r2SCAN meta-GGA run on tetragonal Sc₂CoPd [P4/mmm] finished: width of the hyperbolic region = 0.00 eV, avg. Im ε_inter for λ from 800 to 2500 nm = 18
r2SCAN+rVV10 run on Y6Bi3SbSe2 [C2/m] finished: barycentre of the filled part of the Sb 5s band referenced to the Fermi energy = -10.05 eV, n(Sb 5p) per atom summed over filled states = 3.9, barycentre of the filled part of the Sb 5p band referenced to the Fermi energy = -3.13 eV, n(Se 4p) per atom summed over filled states = 4.7, barycentre of the filled part of the Se 4p band referenced to the Fermi energy = -4.96 eV